DFT results

Q: What does DFT (r2SCAN) give for YNi3ZnAl [P2/m]?
A: The reflectivity for light of wavelength 450 nm is 51 %, the reflectivity for light of wavelength 550 nm is 59 %, the reflectivity for light of wavelength 633 nm is 60 % and the reflectivity for light of wavelength 650 nm is 60 %.